Calculated properties

[rev-vdW-DF2] Ru–cyclo[CH2CHCHCHCHCH] fragment on the Ru(10-15) surface carrying 13.3 preadsorbed O atoms per nm², 1.35 nm² cell (remark: this method missed its lab check on clean surfaces; the search may have missed a lower arrangement of the layer): formation energy E_f with respect to solid ruthenium and gaseous CH4 and H2 = 5.89 eV
[r2SCAN+rVV10//rev-vdW-DF2] CC(O)CCO on the (100) surface of iridium (remark: the same calculation in rev-vdW-DF2 missed its lab check): formation energy w.r.t. CH4(g) + H2O(g) + H2(g) = 6.36 eV
[r²SCAN] near-interfacial C_i defect in the SiO2-on-4H-SiC(1-100) structure, 1.0 Å into the amorphous SiO2 from interface 2, bonded to 1 C + 3 Si at charge +2, bonded to 1 C + 2 Si at charge -2, Fermi level at the VBM of 4H-SiC, against graphite (remark: one site in one model; its depth differs with its charge; not checked against measurements): formation energy (q = +2) = 1.39 eV
[RPBE//rev-vdW-DF2] CCF3 on the (100) surface of rhodium (remark: the same calculation in rev-vdW-DF2 missed its lab check): formation energy w.r.t. CH4(g) + HF(g) + H2(g) = 3.85 eV